MnFePtNi in P4mm, no. 99, (110)-plane biaxial strain: -2.4% | PBEsol | average volume per atom 12.3 Å^3/atom
InGaAl2N4 in P3m1, +2% biaxial strain in the (11-20) plane | PBE | calculated band gap 0.84 eV